DFT results

Task: estimate the r2SCAN+rVV10 result for the 2D heterostructure PbBi2Te4/bismuth telluride.
Answer: interface dipole -0.01 eV

Q: What does r2SCAN+rVV10 give for the zinc silicon arsenide (101)/silver gallium sulfide (101) interface?
A: The interface dipole is -0.31 eV.